First-principles data

When a Ga dopant on a Si site in Al₆Be₅Si₅As₁₆ (P4̄, #81) is calculated with a hydrogen-like model (on r2SCAN's band mass) (remark: a hydrogen-like estimate), the Ga acceptor level above the valence band maximum is 0.08 eV and the deepest defect level measured from the nearest band edge is 0.08 eV.
We ran r2SCANh on Ta₁₅AuCa₈O₄₈ (P1, #1) and found that its calculated band gap E_g is 2.93 eV.
We ran r2SCAN on Cr₃MgN₄ (P2₁/m, #11) and found that its mass per unit volume is 5.46 g/cm^3, its energy relative to competing phases is 13 meV atom⁻¹, its cohesion energy is 4.77 eV atom⁻¹ and its DOS(E_F) is 0.33 per eV per atom.
We ran HSE06 on W₃Nd₂O₁₂ (C2/c, #15) (remark: 4f levels left out) and found that its calculated min. direct gap is 5.40 eV.
When LuCaLi₃SiN₄ (C2/m, #12) is calculated with r2SCAN, the cell volume per atom is 10.8 Å³/atom.
When Au₂V₄C₂N (P3̄m1, #164) is calculated with r2SCAN, the rigidity modulus is 96 GPa and the modulus of elasticity in tension is 250 GPa.
We ran r2SCAN+rVV10 on a (3 1 1̄) slab of Mg₅Ca₃F₁₆ (C2/c, #15) and found that its surface energy γ is 0.95 J/m2.
We ran r2SCAN+U on CuMg6Ni11O18 (P1) and found that its formation energy is -1.81 eV atom⁻¹.
We ran r2SCAN+rVV10 on a (2 0 1) slab of InTlCl₂ (P2₁3, #198) and found that its surface energy γ is 0.28 J/m2.
We ran HSEsol on Cd₂MgO₃ (C2/m, #12) and found that its formation energy is -1.64 eV atom⁻¹.
We ran r2SCAN on BeAg₈Pt₁₉Ni₈ (P3̄m1, #164) (remark: the magnetic order is undecided) and found that its maximum local magnetic moment is 1.14 μB, its magnetisation μ_0M is 0.00 T, its Fermi-level spin polarization magnitude is 0.00 % and its energetic preference for ferromagnetism over the lowest-lying alternative ordering is -2 meV per magnetic atom.
When Sn₄AuNi₂ (R3̄m, #166) is calculated with r2SCAN, the compression modulus is 101 GPa.
When BiAu₂YLa₄ (I4/mcm, #140) is calculated with r2SCAN+rVV10, the rigidity modulus is 25 GPa and the modulus of elasticity in tension is 64 GPa.
We ran r2SCAN+rVV10 on ZrNiCuTe₂ (P3m1, #156) and found that its calculated band gap E_g is 0.00 eV.
When HfGaLaCaO₆ (Pc, #7) is calculated with r2SCAN, the rigidity modulus is 86 GPa and the modulus of elasticity in tension is 223 GPa.
We ran r2SCAN on Sr₆Ge₂V₃O₁₆ (I4/mmm, #139) and found that its rigidity modulus is 107 GPa and its modulus of elasticity in tension is 266 GPa.
We ran r2SCAN on a (1 0 0) slab of Nb₃TiS₆ (Pmma, #51) (slab: large) and found that its energy of adsorption of OH (r²SCAN meta-GGA) is -2.37 eV.
We ran r2SCAN on La₂O₂CN₂ (Cmce, #64) and found that its rigidity modulus is 42 GPa and its modulus of elasticity in tension is 111 GPa.
When W₃Ti₂SbAs₉ (C2/m, #12) is calculated with r2SCAN, the cell volume per atom is 17.7 Å³/atom.
When ZnLi₂S₂ (P4₂/nmc, #137) is calculated with r2SCAN, the formation energy is -1.21 eV atom⁻¹.
When the (100) surface of Ta3Co4Be7Si (Fm-3m) is calculated with r2SCAN, the surface energy γ is 2.71 J/m2.
When AlLaI₆ (P1̄, #2) is calculated with r2SCAN+U ΔSCF, scaled to measurement, the estimated E_abs (Ce³⁺, lowest 4f→5d) is 3.19 eV.
We ran HSE06 on Cs₂BeAlTiO₈As (Pc, #7) and found that its cell volume per atom is 17.2 Å³/atom.
We ran r2SCAN+rVV10 on LaCa₄AsSe₄ (I4/m, #87) and found that its cell volume per atom is 26.7 Å³/atom.